Calculated properties

r2SCAN+rVV10 gives Ni2Ta6C3S6 (space group R-3m) a net spin moment of 0.0 μ_B/atom.
r²SCAN predicts that Li3TbHg4 (space group Im-3m) (remark: 4f moments left out) has a net spin moment of 0.0 μ_B/atom.
r²SCAN predicts that Mn2Cu5Al (space group P4/mmm) has a maximum on-site magnetic moment of 3.80 μB, a μ_0M_s of 0.91 T, an absolute spin polarisation at the Fermi level of 20 % and a lowest energy among non-FM spin configurations, referenced to FM of 78 meV per magnetic atom.
r2SCAN+U gives Na3FeO4 (space group C2/m) a ΔEf of -1.5 eV per atom.